HfSTe (space group No. 166) by HSE → theoretical bandgap energy 0.31 eV
Hf2TaVGe2 (space group Immm) by TPSS → theoretical bandgap energy 0.00 eV
VHf2S2Se4 (space group No. 156) by rev-vdW-DF2 → theoretical bandgap energy 0.00 eV
scheelite-type SrMoO4 (space group I41/a) by HISS → theoretical bandgap energy 5.95 eV
SnPb3Te4 (space group No. 12) by M06-SX → theoretical bandgap energy 1.00 eV
TaZrSTe3 (space group No. 156) by HSE06+D3(BJ) → theoretical bandgap energy 0.00 eV
Co2Fe5Ni5 (space group C2/m) by HSE → theoretical bandgap energy 0.00 eV
CaCdNb4O12 (space group C2/m) by HSE → theoretical bandgap energy 4.87 eV
BiPb2Pd8 (space group No. 12) by r²SCAN → theoretical bandgap energy 0.00 eV
NiCrF6 (space group No. 148) by r2SCAN0 → theoretical bandgap energy 3.69 eV
GaInP2 (space group No. 156), +1.5% biaxial strain in the (0001) plane by WC → theoretical bandgap energy 0.30 eV [experiment: unstrained Ga0.5In0.5P (alloy, F-43m): band gap 1.98 eV]
AlAgMg2 (space group No. 194) by AM05 → theoretical bandgap energy 0.00 eV
Zn5MgSiO8 (space group No. 71) by HSE → theoretical bandgap energy 3.54 eV
BaPd5 (space group P6/mmm) by r²SCAN → theoretical bandgap energy 0.00 eV
Sn3In2Cu3 (space group No. 166) by HISS (remark: doubtful: it relaxed to a cell whose proportions differ from the given one's by over 8%) → theoretical bandgap energy 0.00 eV
InAlW2S8 (space group No. 8) by r2SCAN-L → theoretical bandgap energy 0.31 eV